DFT results

We ran DFT-r2SCAN on cubic Sc3Cu3Sb4 [I-43d, cubic] and found that its volumetric mass density is 6.75 g/cc, its ΔE vs. competing phases is 50 meV atom⁻¹ and its cohesive energy of the solid is 4.02 eV/atom. When triclinic Hf3SnO8 [P-1, triclinic] is calculated with r²SCAN+rVV10, the volumetric mass density is 9.37 g/cc, the ΔE vs. competing phases is 39 meV atom⁻¹ and the cohesive energy of the solid is 7.21 eV/atom. We ran r²SCAN+rVV10 on tetragonal SrZnSe2 [I-42d, tetragonal] and found that its volumetric mass density is 4.98 g/cc, its ΔE vs. competing phases is 154 meV atom⁻¹ and its cohesive energy of the solid is 3.71 eV/atom. When BaAg [Pnma] is calculated with DFT-r2SCAN, the volumetric mass density is 5.60 g/cc, the ΔE vs. competing phases is -21 meV atom⁻¹ and the D(EF) is 0.67 per eV per atom. Measurements on it find a density of 5.68 g/cm³ (FeB type, X-ray diffraction). We ran DFT-r2SCAN on orthorhombic CaHfO3 [Pnma] and found that its volumetric mass density is 6.98 g/cc, its ΔE vs. competing phases is -38 meV atom⁻¹ and its cohesive energy of the solid is 7.05 eV/atom. We ran DFT-r2SCAN on tetragonal Ti4ZnIn3 [P4/mmm, tetragonal] and found that its volumetric mass density is 6.87 g/cc, its ΔE vs. competing phases is 16 meV atom⁻¹, its cohesive energy of the solid is 3.68 eV/atom and its D(EF) is 0.48 per eV per atom. We ran r²SCAN+rVV10 on RbSn3As3 [Pnma] and found that its volumetric mass density is 5.28 g/cc, its ΔE vs. competing phases is -46 meV atom⁻¹ and its cohesive energy of the solid is 3.25 eV/atom. When monoclinic Fe5Co4Ge [C2/m, monoclinic] is calculated with DFT-r2SCAN, the volumetric mass density is 8.45 g/cc, the ΔE vs. competing phases is 13 meV atom⁻¹, the cohesive energy of the solid is 4.79 eV/atom and the D(EF) is 0.30 per eV per atom. We ran DFT-r2SCAN on tetragonal CaPd4As2 [P4_2/mnm, tetragonal] and found that its volumetric mass density is 8.43 g/cc, its ΔE vs. competing phases is -6 meV atom⁻¹, its cohesive energy of the solid is 4.16 eV/atom and its D(EF) is 0.47 per eV per atom. We ran r²SCAN+rVV10 on orthorhombic Sc5Hf5Si6 [Amm2, orthorhombic] and found that its volumetric mass density is 7.22 g/cc, its cohesive energy of the solid is 6.02 eV/atom and its D(EF) is 0.361 per eV per atom. We ran r²SCAN+rVV10 on V4MoMn [P4/mmm] and found that its volumetric mass density is 7.42 g/cc, its ΔE vs. competing phases is 25 meV atom⁻¹, its cohesive energy of the solid is 4.97 eV/atom and its D(EF) is 0.87 per eV per atom. When tetragonal Cu8Si [I4/mmm, tetragonal] is calculated with DFT-r2SCAN, the volumetric mass density is 8.60 g/cc, the ΔE vs. competing phases is 16 meV atom⁻¹, the cohesive energy of the solid is 4.01 eV/atom and the D(EF) is 0.28 per eV per atom.